Simulation summary

With PBEsol+U, we obtain for GdSbO$_{4}$ (P2/c) a net moment of 1.17 μB per atom.
With AM05+SOC, we obtain for Fe$_{2}$RhCo$_{2}$NiGa$_{2}$ (P-4m2) a net moment of 1.12 μB per atom.
With LDA, we obtain for B2 FeAl (under biaxial strain of +1.6% in the (111) plane) a net moment of 0.31 μB per atom.
Calculations on Ta$_{3}$MoO$_{8}$ (I4/mmm) with HSE06 yield a net moment of 0.42 μB per atom.
With vdW-DF-cx, we obtain for In$_{2}$Fe$_{2}$STe$_{3}$ (P3m1) a net moment of 0.61 μB per atom.
Calculations on MnNi$_{5}$Al (P4/mmm) with WC (remark: not the ground state) yield a net moment of 0.00 μB per atom.
Calculations on Mn$_{6}$C$_{2}$O (P4$_{2}$/mnm) with r2SCAN+rVV10 yield a net moment of 1.97 μB per atom.
With PBEsol, we obtain for RuCo$_{3}$Ag (R3m) a net moment of 0.94 μB per atom.
With EV93, we obtain for Ba2OsP2 (I4/mmm) a net moment of 0.04 μB per atom.
Calculations on CrVZrN$_{3}$ (P3m1) (under biaxial strain of -0.75% in the (0001) plane) with LDA yield a net moment of 0.32 μB per atom.
Calculations on BaFe$_{2}$Se$_{4}$ (I4/m) (under biaxial strain of +1.5% in the (001) plane) with LDA (remark: not the ground state) yield a net moment of 0.00 μB per atom.
Calculations on VNbTaO6 (P42nm) (spins alternating (001) planes) with AM05 yield a net moment of 0.00 μB per atom.
With HSE06, we obtain for K$_{2}$FeFCl$_{4}$ (P4/mmm) (remark: not the ground state) a net moment of 0.62 μB per atom.
Calculations on GaZnPdIr2FeTi2 (I212121) (+1.2% uniaxial deformation along [100]) with HSE06 yield a net moment of 0.23 μB per atom.
With PBEsol, we obtain for TaWIr$_{3}$Co$_{3}$ (Amm2) (at a pressure of 5 GPa) a net moment of 0.02 μB per atom.
Calculations on Co$_{2}$Cu$_{4}$AgMg (Pmm2) (same cell size and shape as Co$_{2}$Cu$_{4}$AgAl) with PBEsol yield a net moment of 0.31 μB per atom.